- Ta_6 cluster adsorbed on W(110), energetically preferred flat adsorption geometry: r2SCAN+rVV10 smallest Ta-Ta separation within the cluster 2.71 Å, minimum distance to surface W atoms 2.57 Å, sum of the Bader charges of the cluster atoms 1.15 e, sum of the Hirshfeld spin moments of the cluster atoms 1.6 μB, adhesion energy relative to the free cluster frozen in its supported geometry (positive = bound) 28.38 eV
- a 3-atom Ta cluster on Co(0001), lowest flat-lying form: RPBE smallest Ta-Ta separation within the cluster 2.84 Å, minimum distance to surface Co atoms 2.35 Å, sum of the Bader charges of the cluster atoms 1.53 e, sum of the Hirshfeld spin moments of the cluster atoms 0.3 μB, adhesion energy relative to the free cluster frozen in its supported geometry (positive = bound) 10.87 eV
- 3-atom Ta cluster on bare distorted cubic TaN(100), energetically preferred flat adsorption geometry: DFT-PBEsol (remark: a soft, vacancy-free slab, unlike the real crystal) smallest Ta-Ta separation within the cluster 2.62 Å, minimum distance to surface N atoms 1.99 Å, sum of the Bader charges of the cluster atoms 0.86 e, sum of the Hirshfeld spin moments of the cluster atoms 0.0 μB, adhesion energy relative to the free cluster frozen in its supported geometry (positive = bound) 13.12 eV
- a 2-atom Ta cluster on Mo(110), lowest flat-lying form: r2SCAN+rVV10 smallest Ta-Ta separation within the cluster 2.69 Å, minimum distance to surface Mo atoms 2.50 Å, sum of the Bader charges of the cluster atoms 0.35 e, sum of the Hirshfeld spin moments of the cluster atoms 0.0 μB, adhesion energy relative to the free cluster frozen in its supported geometry (positive = bound) 12.02 eV
- Ta_2 cluster adsorbed on Ir(111), energetically preferred flat adsorption geometry: r2SCAN+rVV10 smallest Ta-Ta separation within the cluster 3.08 Å, minimum distance to surface Ir atoms 2.37 Å, sum of the Bader charges of the cluster atoms 2.17 e, sum of the Hirshfeld spin moments of the cluster atoms 0.4 μB, adhesion energy relative to the free cluster frozen in its supported geometry (positive = bound) 14.26 eV
- Ta_2 cluster adsorbed on bare tetragonal W2N(001) adopting the β-Mo2N structure, energetically preferred flat adsorption geometry: DFT-PBEsol (remark: the surface is metastable, as it has a lower form) smallest Ta-Ta separation within the cluster 2.71 Å, minimum distance to surface N atoms 2.00 Å, sum of the Bader charges of the cluster atoms 0.75 e, sum of the Hirshfeld spin moments of the cluster atoms 0.0 μB, adhesion energy relative to the free cluster frozen in its supported geometry (positive = bound) 11.63 eV
- Ta_3 cluster adsorbed on Cu(111), energetically preferred flat adsorption geometry: r2SCAN+rVV10 smallest Ta-Ta separation within the cluster 2.54 Å, minimum distance to surface Cu atoms 2.58 Å, sum of the Bader charges of the cluster atoms 1.24 e, sum of the Hirshfeld spin moments of the cluster atoms 0.9 μB, adhesion energy relative to the free cluster frozen in its supported geometry (positive = bound) 8.63 eV
- a 2-atom Ta cluster on bare Ge(100), with buckled dimers (p(2×2)), lowest form found, including any reaction with the surface: r2SCAN+rVV10 (remark: may include a change of the surface itself; it reacts with the surface, and a lower structure may well be missing) smallest Ta-Ta separation within the cluster 2.87 Å, minimum distance to surface Ge atoms 2.55 Å, sum of the Bader charges of the cluster atoms 1.92 e, sum of the Hirshfeld spin moments of the cluster atoms 0.0 μB, adhesion energy relative to the free cluster frozen in its supported geometry (positive = bound) 11.56 eV
- Ta_4 cluster on hydroxylated α-Al2O3(0001) with 15.3 bridging OH groups per nm², lowest-energy 3D or upright configuration: r2SCAN+rVV10 smallest Ta-Ta separation within the cluster 2.51 Å, minimum distance to surface O atoms 2.25 Å, sum of the Bader charges of the cluster atoms 0.22 e, sum of the Hirshfeld spin moments of the cluster atoms 0.1 μB, adhesion energy relative to the free cluster frozen in its supported geometry (positive = bound) 2.66 eV
- cluster of 4 Ta atoms on TiN(111) where the next N layer is replaced in full by O, lowest-energy 3D or upright configuration: r2SCAN+rVV10 (remark: an idealized termination) smallest Ta-Ta separation within the cluster 2.59 Å, minimum distance to surface O atoms 2.00 Å, sum of the Bader charges of the cluster atoms 3.34 e, sum of the Hirshfeld spin moments of the cluster atoms 0.8 μB, adhesion energy relative to the free cluster frozen in its supported geometry (positive = bound) 9.13 eV
- a 3-atom Ta cluster on bare AlN(10-10), lowest flat-lying form: r2SCAN+rVV10 (remark: the flat form isn't level) smallest Ta-Ta separation within the cluster 2.46 Å, minimum distance to surface N atoms 2.04 Å, sum of the Bader charges of the cluster atoms 0.76 e, sum of the Hirshfeld spin moments of the cluster atoms 0.8 μB, adhesion energy relative to the free cluster frozen in its supported geometry (positive = bound) 11.36 eV
- supported Ta_3 cluster on bare m-HfO2(-111), lowest-energy 3D or upright configuration: r2SCAN+rVV10 smallest Ta-Ta separation within the cluster 2.53 Å, minimum distance to surface O atoms 2.06 Å, sum of the Bader charges of the cluster atoms 0.77 e, sum of the Hirshfeld spin moments of the cluster atoms 0.7 μB, adhesion energy relative to the free cluster frozen in its supported geometry (positive = bound) 5.30 eV
- 3-atom Ta cluster adsorbed on H-passivated Si(100)-2×1, one H bonded to every dimer atom, lowest-energy motif found, surface reactions not excluded: r2SCAN+rVV10 (remark: it reacts with the surface, and a lower structure may well be missing) smallest Ta-Ta separation within the cluster 2.62 Å, minimum distance to surface H atoms 1.79 Å, sum of the Bader charges of the cluster atoms 3.50 e, sum of the Hirshfeld spin moments of the cluster atoms 0.5 μB, adhesion energy relative to the free cluster frozen in its supported geometry (positive = bound) 11.06 eV
- clean RuO2(110) surface with an adsorbed Ta_2 cluster, lowest-energy motif found, surface reactions not excluded: DFT-PBEsol (remark: it reacts with the surface, and a lower structure may well be missing; the slab's magnetism may be an artefact) smallest Ta-Ta separation within the cluster 3.37 Å, minimum distance to surface O atoms 1.81 Å, sum of the Bader charges of the cluster atoms 5.24 e, sum of the Hirshfeld spin moments of the cluster atoms 0.0 μB, adhesion energy relative to the free cluster frozen in its supported geometry (positive = bound) 21.58 eV
- clean TiC(100) surface with an adsorbed Ta_3 cluster, energetically preferred flat adsorption geometry: r2SCAN+rVV10 smallest Ta-Ta separation within the cluster 2.64 Å, minimum distance to surface C atoms 2.07 Å, sum of the Bader charges of the cluster atoms 2.23 e, sum of the Hirshfeld spin moments of the cluster atoms 0.2 μB, adhesion energy relative to the free cluster frozen in its supported geometry (positive = bound) 10.49 eV
- a 6-atom Ta cluster on bare TaC(100), lowest flat-lying form: r2SCAN+rVV10 (remark: the program warned about an electronic state) smallest Ta-Ta separation within the cluster 2.60 Å, minimum distance to surface C atoms 2.03 Å, sum of the Bader charges of the cluster atoms 1.86 e, sum of the Hirshfeld spin moments of the cluster atoms 2.2 μB, adhesion energy relative to the free cluster frozen in its supported geometry (positive = bound) 23.23 eV
- clean MgO(100) surface with an adsorbed Ta_4 cluster, lowest-energy 3D or upright configuration: r2SCAN+rVV10 smallest Ta-Ta separation within the cluster 2.50 Å, minimum distance to surface O atoms 2.09 Å, sum of the Bader charges of the cluster atoms -0.07 e, sum of the Hirshfeld spin moments of the cluster atoms 3.6 μB, adhesion energy relative to the free cluster frozen in its supported geometry (positive = bound) 3.63 eV